DFT results

triclinic CaBiO(PO4) (space group P-1, #2)
functional: r²SCAN
remark: without LO-TO splitting
top optical phonon: 1070 cm-1

rhombohedral Ba3Gd4O9 (space group R32, #155)
functional: r²SCAN
remark: has imaginary modes; without LO-TO splitting
top optical phonon: 644 cm-1

CaVO3 (space group P-1)
functional: r²SCAN+U
remark: has imaginary modes; without LO-TO splitting
top optical phonon: 708 cm-1

PrRh2Ge2 (space group I4/mmm)
functional: r²SCAN
remark: without LO-TO splitting
top optical phonon: 251 cm-1

orthorhombic Ta3O8 (space group Pmma, #51)
functional: r²SCAN
remark: has imaginary modes; without LO-TO splitting
top optical phonon: 858 cm-1

orthorhombic BaCaMgBi2 (space group Cmc2_1, #36)
functional: r²SCAN+rVV10
remark: without LO-TO splitting
top optical phonon: 242 cm-1

rhombohedral NaErSe2 (space group R-3m, #166)
functional: r²SCAN
remark: without LO-TO splitting
top optical phonon: 190 cm-1

orthorhombic Bi2OSe2 (space group Cmc2_1, #36)
functional: r²SCAN+rVV10
remark: without LO-TO splitting
top optical phonon: 464 cm-1